DFT results

Formula, Symmetry, System, Functional, Remark, Result
MgO, Fm-3m, "Li on Mg's site next to a vacancy of O, charge 0, spin 1/2, about C4v symmetry, nucleus: Mg with 5 O at 2.03 to 2.09 Å, with the most spin", DD-PBE0 on HSE06 geometries, -, C_Q(²⁵Mg) 5.15 MHz; spin density integrated over the atom's Voronoi cell 0.154 electrons
OH-terminated amorphous InGaZnO₄ (6.9 OH nm⁻²), -, "band of the Ga-O stretch of O bonded to Ga and Si (one mode per cell) at the reacting site before the step O-SiH2(NHtBu)* + H2O → O-SiH2(OH)* + tBuNH2 (earlier: SiH2(NHtBu)2 binds at O-H and loses NHtBu as tBuNH2), slab model with a cell area of 1.2 nm²", r²SCAN+rVV10, "such values missed their lab check in r2SCAN+rVV10; one small patch, and a learned potential made the glass", harmonic frequency 534 cm^-1
"Si(111), with one H on each top Si atom", -, "one impact of a neutral 25 eV Ar atom, incident along the normal, on a line that passes 1.72 Å from H 1.5 Å above the top and 1.72 Å from Si at the top, slab at 0 K, depths below the host's highest atom, negative above it", r²SCAN molecular dynamics, "one trajectory, not a mean", slab kinetic energy at 39.7 fs 2.50 eV; slab kinetic energy at 47.6 fs 3.01 eV; slab kinetic energy at 75.4 fs 4.56 eV; slab kinetic energy at 205.8 fs 6.46 eV; slab kinetic energy at 369.1 fs 5.38 eV; slab kinetic energy at 532.1 fs 4.80 eV
phosphorus substituted for nickel at the (111) twin boundary in MnP-structured NiSi, -, 1 solute atom per 1.14 nm², DFT-PBEsol, not checked against measurements; the cut leaves faces that lie above the crystal's plain ones, "ΔW_sep per solute atom (Rice-Wang), as-cleaved solute site, negative for embrittlement -2.31 eV"
clean Ru(0001) single-crystal surface, -, "ordered monolayer of the amine C18H39N (R-NH2 → RNH2*, R = octadecyl), surface density 4.54 molecules per nm², 2 in each cell", optB88-vdW on rev-vdW-DF2 geometries, this kind of calculation missed its lab check; such changes were mostly too negative; noisy by about 0.05 eV, work function change upon coating -3.02 eV
amorphous Ga-Zn mixed oxide with a molar Ga-to-Zn ratio of 2:1, -, "O atom (bonded to 1 Ga and 2 Zn; 3.86 Å from the defect) at an O vacancy holding two H (charge +2; as one H on metal and a hydroxyl; the missing O was bonded to 2 Ga and 1 Zn; nearest metals Ga at 1.8 Å, Ga at 1.9 Å, Zn at 3.2 Å, Ga at 3.4 Å and Ga at 3.5 Å)", LAK on r²SCAN geometries, such values missed their lab check; a learned potential made the glass, ¹⁷O quadrupolar coupling constant C_Q -3.94 MHz
monoclinic Ga₂O₃, -, "F–vacancy defect pair (F_O–V_Ga), Ga site with 4 O neighbours at a mean 1.84 Å and O site with 3 Ga neighbours at a mean 1.91 Å, magnetic moment 1 μ_B at q = -1 and 0 μ_B at q = -2, metastable configuration at q = -1", hybrid DFT (HSE06), "the carrier changes its orbital on the way; the host also self-traps holes; from an extrapolated curve; such barriers missed their lab check, and real ones can be far lower", "classical hole trapping barrier from configuration-coordinate potential energy curves, defect charge -2 before capture 0.04 eV"
adsorbate-free cubic-phase TaN(100) with structural distortion, -, "surface N atom (bonded to 5 Ta, and to Mo of the adsorbate; 0.6 Å below the adsorbate-free surface's top heavy atom) beside reacted MoOCl4 (split into Cl4Mo (on N and Ta) and O (on Ta)), 0.65 nm⁻² coverage", r²SCAN+rVV10, "the thin slab distorts; the surface is metastable, as it has a lower form; other products may be lower", smallest bond length d(N–Ta) 2.17 Å; maximum N–Ta bond length 2.25 Å; length of the N-Mo bond to the adsorbed species 2.19 Å
six-coordinate site of α-AlF₃(01-12), -, "reaction Al* + 3 F* + 2 CH3CN(g) → Al vacancy + AlF3(CH3CN)2(g) at a top Al atom (originally bonded to 6 F), in-plane supercell area: 1.92 nm2", ωB97M-V//r²SCAN+rVV10, not checked against measurements, overall energy of reaction per atom etched 3.70 eV
2H-MoTe₂ (P63/mmc) with a substitutional Br_Te density of 4.1×10²⁰ cm⁻³ (1.56% of the Te sublattice), -, "bulk, neutral dopants in a periodic supercell, pristine r2SCAN+rVV10 lattice constants, 3m site symmetry", r²SCAN+rVV10, "not checked against measurements; another form is close in energy, and other methods may prefer it", avg. NN bond length at the Br atom 2.622 Å; shift of Br away from its nominal lattice site 0.14 Å; average first-shell distance around the replaced atom in the undoped lattice 2.722 Å
amorphous In-Zn oxide (In:Zn = 1:2), -, "O atom (bonded to 2 In and 1 Zn; to 3 In and 1 Zn without the defect; 2.91 Å from the defect) at interstitial H (charge +1; as a hydroxyl; nearest metals Zn at 2.5 Å, Zn at 2.5 Å, Zn at 2.7 Å, Zn at 2.7 Å and In at 2.8 Å)", DFT (r2SCAN), such values missed their lab check; a learned potential made the glass, ¹⁷O quadrupolar coupling constant C_Q -2.06 MHz; quadrupole asymmetry parameter η 0.57
"GaMe3 adsorbed on bare WC(0001), ending in W", -, "intact molecule, surface coverage 1.14 nm^-2", r²SCAN+rVV10 in VASP, "this method missed its lab check; at best metastable, as a reacted form is lower in r2SCAN+rVV10", adsorption energy E_ads (negative = exothermic) -2.18 eV